DFT results

At the PBE0-D3(BJ)//ωB97X-D3(BJ) level, the gas-phase dissociative ionization e⁻ + SiMe3(nBu) → SiMe2(nBu)⁺ + CH3 + 2 e⁻ (remark: not checked against measurements) shows a 0 K thermochemical threshold energy of 9.54 eV.
According to r2SCAN+rVV10, Y in place of Hf paired with a vacancy of O at the 180° domain wall on (010) in polar orthorhombic (Pca21) HfO2 (with the tetragonal pattern reversed and the polar layers in register, which is locally Pbca, charge +1, defect at (0, 0, 0) and (-0.25, -0.25, 0.25) of the non-polar parent's cell, 3-fold O site, one defect per 53 Å² of wall) (remark: not checked against measurements; uncorrected for its images' field, which can attract the wall; the defect changes its form as the wall passes) has a magnitude of ΔE between the domains on either side of the wall of 0.000 eV.
At the r2SCAN+rVV10 level, bis(ethylcyclopentadienyl)ruthenium adsorbed on a full inhibitor layer of acetylacetone (enol) (bound by Hacac + OH* → C5H7O2* + H2O; 3.0 per nm²), less one molecule per cell, on hydroxylated (-111) surface of monoclinic ZrO2, with 4.5 bridging OH groups per nm² (1.33 nm² cell) (remark: not checked against measurements; the reference layer relaxed to a lower form) shows a molecular adsorption energy (negative if bound) of -0.91 eV.
According to PBEsol + Boltzmann transport with a constant mean free path, YAu3 (Pmmn) (r2SCAN structure, axes a < c < b) (remark: not checked against measurements) has a Δρ⊥/ρ0 (orbital, averaged over three axes, Bλ = 100 T·nm) of 2.6 %, a Δρ⊥/ρ0 (orbital, averaged over three axes, Bλ = 1000 T·nm) of 66 %, an ordinary (orbital) longitudinal magnetoresistance averaged over three axes at a field–mean-free-path product of 100 T nm of 1.1 % and an ordinary (orbital) longitudinal magnetoresistance averaged over three axes at a field–mean-free-path product of 1000 T nm of 16 %.
At the RPBE//r2SCAN+rVV10 level, the etch step (*Si)SiCl3 + HF(g) → *SiH + SiCl3F(g) (HF breaking the last Si-Si back bond) on H-terminated Si(111) with one H per top-layer Si atom (1.15 nm² cell) (remark: r2SCAN+rVV10 missed its lab check on barriers) shows a forward activation barrier starting from the adsorbed reactant of 1.92 eV, a transition-state energy relative to the separated reactants of 1.91 eV and a reverse barrier height referenced to the adsorbed products of 3.28 eV.
At the harmonic transition-state theory on RPBE//rev-vdW-DF2 level, *NHN → *N2 + *H over Ru(10-11) shows a log₁₀ of the forward rate constant kf (s⁻¹) at 200 °C of 6.0, a log₁₀ of the forward rate constant kf (s⁻¹) at 300 °C of 7.3, a log₁₀ of the forward rate constant kf (s⁻¹) at 400 °C of 8.3 and a log10 of the backward rate constant in site⁻¹ s⁻¹ at 300 °C and unit coverages of 3.2.
According to B3LYP-D4/C-PCM, the intermediate in the aqueous cleavage of the Si-N bond of SiH2(NH2)-NHSiH3 (a cluster model of hydrogen-rich nitride or polysilazane) by OH⁻ (3 further explicit waters, etchant at 1 mol/L, associative path; at this point: adduct) has a length of the Si–N bond to the leaving group of 1.757 angstrom, a new Si–O bond length of 1.849 angstrom and an angle subtended at the central atom by the added group and the leaving group of 88 degrees.
According to r2SCAN with semicore states, a Ga atom (bonded to 4 O at 1.81 to 1.88 Å) in amorphous InGaZnO4 cooled from the melt at 3 K/ps (defect-free, quenched sample 2) (remark: such values missed their lab check; a learned potential made the glass) has a ⁷¹Ga C_Q of 20.0 MHz.
According to r2SCAN with half a core hole, an O atom (neighbours Zn at 1.86 Å (which has 4 O), Zn at 1.89 Å (4 O), In at 2.08 Å (5 O)) in amorphous In-Ga-Zn oxide (In:Ga:Zn = 1:1:4) (defect-free, quenched sample 4, 1 eV broadening, energy scale calibrated to ZnO's measured peak) (remark: not checked against measurements; a learned potential made the glass) has an oxygen K-edge photoabsorption cross section at peak 1 of 2 of 1.04 Mb and an O K-edge XAS peak cross-section (peak 2 of 2) of 0.41 Mb.
According to HSE06 ΔSCF on r2SCAN geometries, an O atom (of a hydroxyl; neighbours Zn at 2.12 Å (which has 4 O), In at 2.20 Å (5 O), In at 2.27 Å (4 O); H at 0.985 Å; 0.99 Å from the defect) at interstitial H (charge -1; as a hydroxyl; nearest metals In at 2.5 Å, Zn at 2.7 Å, In at 2.7 Å, In at 2.8 Å and Zn at 3.1 Å) in amorphous In-Ga-Zn oxide (In:Ga:Zn = 3:1:1) (remark: a learned potential made the glass; it may ionize in a larger cell; metals trap two of the electrons, and in HSE06 such forms are almost never as stable as charge +1; without the cell's charged background, about 0.2 eV higher per unit of positive charge) has an O 1s chemical shift in binding energy, referenced to the average of all O sites in the defect-free film of 1.25 eV.
At the r2SCAN+rVV10 level, Y-substituted CaTiO3 perovskite (2 Y replacing Ti, 1 O vacancy, 8-f.u. cell) (lowest arrangement found, stress-free, space group P1, pseudocubic axes a ≤ b ≤ c) (remark: not checked against measurements; the cell is polar, so this may be a frozen ferroelectric's response; includes local shifts around the defects) shows an ionic polarisation using formal charges of 20.7 μC cm⁻².
At the scalar-relativistic MP2 level, an isolated pair of neutral Be and Fe atoms (lowest electronic state found, head-on collision, by centre-of-mass energy) (remark: not checked against measurements) shows a minimum approach distance at an energy of 10 eV of 1.103 angstrom, a minimum approach distance at an energy of 30 eV of 0.871 angstrom, a minimum approach distance at an energy of 100 eV of 0.653 angstrom, a minimum approach distance at an energy of 300 eV of 0.4607 angstrom, a minimum approach distance at an energy of 1000 eV of 0.2882 angstrom and a minimum approach distance at an energy of 3000 eV of 0.1729 angstrom.
According to PBEsol (partly with r2SCAN force constants) + T-matrix and Boltzmann transport, vanadium at the C position in 4H-SiC (4H polytype, quasi-cubic (k) C site, neutral, 3 unpaired electrons, V relaxed off the site, like an interstitial beside a vacancy, 1e20 defects/cm³) (remark: the same calculation in r2SCAN missed its lab check; leaves out scattering by the defect's spin or reorientation; from a small supercell, whose images affect the defect strongly) has an avg. phonon-defect scattering rate (ΔIFC only, f = 2 THz) of 0.41 ns⁻¹, an avg. phonon-defect scattering rate (ΔIFC only, f = 3 THz) of 2.5 ns⁻¹, an avg. phonon-defect scattering rate (ΔIFC only, f = 4 THz) of 11 ns⁻¹, an avg. phonon-defect scattering rate (ΔIFC only, f = 6 THz) of 140 ns⁻¹, an avg. phonon-defect scattering rate (ΔIFC only, f = 8 THz) of 190 ns⁻¹ and an avg. phonon-defect scattering rate (ΔIFC only, f = 12 THz) of 170 ns⁻¹.
At the r2SCAN level, wurtzite AlN co-doped with Be (16.7% of cation sites) and Zr (16.7% of cation sites) (stress-free, one quasi-random Al32Be8Zr8N48 cell) (remark: the same calculation in r2SCAN+rVV10 missed its lab check) shows an ε∞ perpendicular to c of 5.04 and an ε∞ (E ∥ c) of 5.23.
At the HSE06 level, Sn substituting for In, with H added, near the a-HfO2/a-In2O3 interface (3.0 Å into the amorphous In2O3 from interface 1) (remark: one site in one model; the glass itself may hold the carrier; includes a wider rearrangement of the stack; this method missed its lab check) shows an E(+4/+2) − EV, with EV of amorphous In2O3 of 1.14 eV.
At the DD-PBE0 on HSE06 geometries level, a vacancy–Mg defect pair (Va_In–Mg_In) in c-In2O3 (charge -1, spin 1/2, on the In site with 6 O at a mean 2.18 Å and the In site with 6 O at a mean 2.19 Å, about C1 symmetry, nucleus: In with 6 O at 2.09 to 2.49 Å, 3.33 Å from the atom with the most spin) shows a quadrupolar coupling constant CQ of ¹¹⁵In of 311 MHz and a local spin population from Voronoi analysis of -0.001 electrons.